Crystal	Symmetry	Method	Result
AgCNS	No. 58	r2SCAN	lowest zone-center optical phonon frequency (negative if imaginary) 12.95 cm⁻¹
Au2GeS3	No. 9	evGW0@r2SCAN	calculated lowest direct band-gap energy E_dir 0.926 eV